Calculated properties

The Va_{Si}-C_{Si} associate in silicon (in its lowest form at each charge) was studied in DD-r²SCAN, where its defect relaxation volume in charge state -1 at EF = E_VBM equals -31.5 Å3, its defect relaxation volume in charge state -1 at EF = E_CBM equals -28.8 Å3, its lowest (most negative or least positive) strain derivative of the formation energy among defect orientations, (001) biaxial tension, charge state -1, Fermi level at the valence band maximum equals 196 meV/%, its (dE_f/dε_∥)_max over orientations, (001) biaxial strain, tension positive, q = -1, EF = E_VBM equals 348 meV/%, its dE_f/dε for uniaxial stress ∥ [110] (ε > 0 in tension, q = -1, EF = E_VBM, min. over orientations) equals 24 meV/% and its maximum strain derivative of the defect formation energy over orientations, uniaxial tension along [110], charge state -1, Fermi level at the VBM equals 301 meV/%.
Zr on Si's site at the triple Shockley stacking fault (5,3) on (0001) in hexagonal silicon carbide (P63mc) (4H polytype, Zhdanov numbers counted towards the Si face, charge 0) was studied in r²SCAN (VASP), where its V_rel (far from the fault) equals 10.8 Å3.
The O_{i}-H_{i} associate in monoclinic hafnium oxide (in its lowest form at each charge) was studied in DD-r²SCAN (remark: not checked against measurements), where its defect relaxation volume in charge state -1 at EF = E_VBM equals 6.1 Å3, its defect relaxation volume in charge state -1 at EF = E_CBM equals 4.9 Å3, its strain derivative of the defect formation energy, dE_f/dε, for biaxial tension in the (001) plane, q = -1, EF at the VBM equals -3 meV/% and its strain derivative of the defect formation energy under uniaxial tension along [100], charge state -1, Fermi level at the VBM equals -18 meV/%.